Calculated properties

## monoclinic Ba$_{3}$Ce$_{2}$N$_{6}$Np [C2/m, #12]
r²SCAN results
size of the spin moment per cerium atom with spin-orbit interaction included: 0.40 Bohr magnetons
size of the spin moment per neptunium atom with spin-orbit interaction included: 1.11 Bohr magnetons
net μ$_{spin}$ (SOC): 2.25 μB per formula unit

## hexagonal AlFeHf [P$\bar{6}$2m, #189]
r²SCAN results
size of the spin moment per hafnium atom with spin-orbit interaction included: 0.18 Bohr magnetons
size of the spin moment per iron atom with spin-orbit interaction included: 1.94 Bohr magnetons
net μ$_{spin}$ (SOC): 0.28 μB per formula unit